First-principles data

## Zr2Zn2GaAl (P-6m2), (11-20) face, 6.4 Å thick
r2SCAN meta-GGA results
γ_surf: 1.8 J/m^2

## TaWSi4 (P4/mmm), (110) surface, 6.8 Å film
r2SCAN meta-GGA results
γ_surf: 2.4 J/m^2

## HfFeRhAl (F-43m), (110) face, 4.3 Å thick
PBEsol+SOC results
γ_surf: 2.2 J/m^2

## La3Pd2Ag (R-3c), (11-20) face, 3.8 Å thick
r2SCAN meta-GGA results
remark: doubtful: the cell's symmetry or starting geometry may have kept it from a lower structure
γ_surf: 0.9 J/m^2

## YZn2Ga (P6_3/mmc), (10-10) face, 11.1 Å thick
r²SCAN+D3(BJ)-ATM results
γ_surf: 1.6 J/m^2

## Au3Cu2Ge (P4/mmm), (110) face, 8.8 Å thick
HSE12+SOC results
remark: doubtful: it includes the strain energy of another functional's geometry
γ_surf: 0.9 J/m^2

## YWN3 (Ama2), (010) surface, 7.2 Å film
HSE06 hybrid DFT results
γ_surf: 1.0 J/m^2

## Co3CuAl2 (P3m1), (11-20) surface, 7.8 Å film
EAM (force field) results
γ_surf: 1.7 J/m^2

## RbTlI2 (R-3m), (10-10) surface, 5.8 Å film
r2SCAN meta-GGA results
remark: doubtful: a label or description may not fit the structure that was computed
γ_surf: 0.2 J/m^2

## ordered Ta0.8Nb0.2 (I4/m), (001) face, 11.5 Å thick
r2SCAN meta-GGA results
γ_surf: 2.7 J/m^2

## Cs3Bi2Cl9 (P321), (0001) surface, 9.4 Å film
PBEsol+D3 results
remark: doubtful: it includes the strain energy of another functional's geometry
γ_surf: 0.2 J/m^2

## Rh3In (Pmmn), (100) face, 9.0 Å thick
HSE12 results
remark: doubtful: it includes the strain energy of another functional's geometry
γ_surf: 1.6 J/m^2

## MgInBr3 (Pnma), (010) face, 3.9 Å thick
DFT (PBEsol) results
γ_surf: 0.1 J/m^2

## YHf2N3 (P-3m1), (11-20) face, 4.9 Å thick
r2SCAN meta-GGA results
γ_surf: 2.8 J/m^2

## Sr2InSn (P2_1/m), (100) face, 6.2 Å thick
DFT (PBEsol) results
γ_surf: 0.7 J/m^2

## MgCd2Se3 (C2/m), (110) surface, 11.2 Å film
r²SCAN+rVV10 results
remark: doubtful: it includes the strain energy of another functional's geometry
γ_surf: 0.6 J/m^2